Calculated properties

formula & case & method & remark & result \\
\hline
low-cristobalite SiO₂(101) with 4.9 single silanol groups per square nanometre & reaction O-H* + Ir(EtCp)(cod) → O-Ir(cod)* + EtCpH (first ligand exchange; cod = 1,5-cyclooctadiene), 1.63 nm² slab cell & r²SCAN+rVV10 & not checked against measurements & reactant adsorption energy (negative if bound) -0.94 eV; E_rxn (separated products vs. separated reactants) 1.51 eV; best-site reaction energy including product desorption, from separated reactants to separated products (best of the sites found) 0.74 eV; energy change from separated reactants to products still adsorbed on the surface -0.07 eV; ΔE_des of the gaseous product 1.58 eV \\
Si(001)-(2×1) with all other surface sites capped by H & reaction SiHCl3(g) → SiHCl2* + Cl* (dissociative adsorption) at the two atoms of one dimer (bare Si and bare Si), 2.36 nm² slab cell & r²SCAN+rVV10 & not checked against measurements & reactant adsorption energy (negative if bound) -0.36 eV; energy change on going from the separated reactants to the product -2.42 eV \\